Computed values

diffusion of Zn along the Σ11 (113)[1-10] symmetric tilt GB in fcc Ir by PBEsol (remark: the same calculation in r2SCAN missed its lab check) → migration barrier of the pair of substitutional Zn and a vacancy on Ir sites (along [1-10]) 1.44 eV, migration barrier of the pair of substitutional Zn and a vacancy on Ir sites (along [33-2]) 2.63 eV